According to r2SCAN+rVV10 shifted to the HSE06 gap, C13H19N3S2 (space group P-1) has an index of refraction at 589 nm along a principal axis tilted 14° from b of 1.60, a n (λ = 589 nm, E at 32° to a) of 1.89 and a principal refractive index at 589 nm (axis inclined 30° to c) of 2.97.